{"formula": "Sn3O", "sg": "P312", "xc": "PBE", "remark": "doubtful: it includes the strain energy of another functional's geometry", "formation energy from the elements [eV/atom]": -0.36}
{"formula": "Au3Ag2Sn", "sg": "C2/m", "case": "under biaxial strain of +2.4% in the (001) plane", "xc": "PBEsol", "longest Au–X distance (X = first-shell neighbor) [Å]": 3.139, "ε_⊥ (normal to the (001) plane) [%]": -2.207}